Compound	System	Theory	Remark	Result
O_i defect in amorphous In-Ga oxide, cation ratio In:Ga = 1:1	at a site where it rests at charge 0 as a peroxide ion, with O bonded to Ga at 1.97 Å, In at 2.23 Å, In at 2.53 Å, and O bonded to Ga at 1.85 Å, In at 2.34 Å	DFT (r2SCAN)	a learned potential made the glass; not checked against measurements, and a related check on crystals missed; a single hole may be bound too weakly; one site in one model	charge-state transition level (-/0) under the CBM 0.76 eV; charge-state transition level (2-/-) under the CBM 1.41 eV; charge-state transition level (-/0) referenced to the VBM 0.81 eV; charge-state transition level (2-/-) referenced to the VBM 0.16 eV
interstitial O in amorphous InGaZnO4 of low density (5.53 g/cm³)	at a site where it rests at charge 0 as a peroxide ion, with O bonded to Ga at 1.99 Å, Zn at 2.10 Å, Zn at 2.43 Å, and O bonded to Zn at 1.98 Å, Zn at 2.01 Å	hybrid DFT (HSE06)	a learned potential made the glass; not checked against measurements, and a related check on crystals missed; the RPA puts such levels lower in energy; one site in one model	charge-state transition level (2-/0) under the CBM 1.00 eV
N-doped amorphous In-Ga-O (one N_O, In:Ga = 3:1)	O site with d(O–Ga) = 1.95 Å and d(O–In) = 2.14, 2.26, 2.45 Å in the defect-free cell	hybrid DFT (HSE06)	a learned potential made the glass; not checked against measurements, and a related check on crystals missed; the RPA puts such levels lower in energy; one site in one model	charge-state transition level (-/+) under the CBM 0.65 eV
interstitial H in amorphous Ga-Zn oxide (Ga:Zn = 1:2)	156-atom sample no. 5	HSE06 (relaxed in HSE06)	a learned potential made the glass; not checked against measurements; the RPA puts such levels lower in energy	position of the (+1/-1) defect level below the bottom of the conduction band (energetically most favourable site for each charge, hydride centres only at -1) -0.15 eV; CTL (+1/-1) depth from the CBM, most stable site at each charge -0.04 eV